Calculated properties

| compound | system | functional | remark | result |
|---|---|---|---|---|
| interstitial H at the Σ5 (210)[001] symmetric tilt grain boundary in CsCl-type RuAl | most stable site, one solute atom per 1.19 nm² | r2SCAN | - | shortest H-Ru distance from the solute 1.87 Å; shortest H-Al distance from the solute 2.50 Å; Bader charge of the H solute -0.28 e; Voronoi volume of the H solute 9.0 Å³ |
| H at the Cu(111)/Ru(0001) coincidence interface | most favourable solute site, one atom per 0.72 nm² of interface, 13:12 surface-cell matching, twisted by 16.1°, Ru lattice strained -2.7% and -2.7% | r2SCAN | an idealized interface, with no sites tried inside the Ru | shortest H-Ru distance from the solute 1.90 Å; shortest H-Cu distance from the solute 1.99 Å; Bader charge of the H solute -0.25 e; Voronoi volume of the H solute 7.8 Å³ |
| hydrogen at the (11-22)[1-100] symmetric tilt grain boundary in hcp ruthenium | solute at its minimum-energy site, area per solute 0.95 nm² | r2SCAN | - | shortest H-Ru distance from the solute 1.89 Å; Bader charge of the H solute -0.19 e; Voronoi volume of the H solute 8.2 Å³ |
| interstitial H at the coincidence interface of B20 CoSi(001) with Ru(0001) | most stable site, one solute atom per 0.96 nm², matched at 5:15 surface cells, rotated by 11.6°, Ru strained by 2.5% and -1.4% | r2SCAN | an idealized interface, with no sites tried inside the Ru; the host has moments that may be an artifact; the interface was relaxed in a higher electronic state | shortest H-Ru distance from the solute 1.87 Å; Bader charge of the H solute -0.23 e; Voronoi volume of the H solute 7.7 Å³ |